{"formula": "H4 N2 Sr1", "sg": "I41/amd", "xc": "rSCAN", "remark": "doubtful: it includes the strain energy of another functional's geometry", "formation energy [eV/atom]": -0.67, "measured": "formation enthalpy -83.2 kcal/mol (298 K)"}
{"formula": "Cd1 O4 Si1 Zn1", "sg": "P2/m", "xc": "SevenNet-0+D3(BJ) (machine-learned potential)", "formation energy [eV/atom]": -1.85}
{"formula": "Ru1 V3", "sg": "Cmcm", "xc": "LDA", "remark": "doubtful: it includes the strain energy of another functional's geometry", "formation energy [eV/atom]": -0.27}
{"formula": "Ge2 K2 O7 Pb2", "sg": "P-3", "xc": "r2SCAN", "formation energy [eV/atom]": -1.76}